Calculated properties

Formula & System & Functional & Remark & Nuclear quadrupole coupling constant C_Q of ¹⁷O [MHz] & Quadrupole asymmetry parameter η \\
\hline
amorphous InGaZnO4 of low density (5.24 g/cm³) & O atom (bonded to 1 In and 3 Zn; to 2 In and 2 Zn without the defect; 3.96 Å from the defect) at an O vacancy holding one H (charge +1; as H on metal; the missing O was bonded to 1 In, 1 Ga and 1 Zn; nearest metals Ga at 1.6 Å, Zn at 2.1 Å, In at 2.5 Å, Zn at 3.0 Å and In at 3.6 Å) & DFT (r2SCAN) & such values missed their lab check; a learned potential made the glass & -3.14 & 0.54 \\